Simulation summary

crystal & space group & method & computed energy gap [eV] \\
\hline
KGe7As8P3 & Pmc21 & HSE & 1.9 \\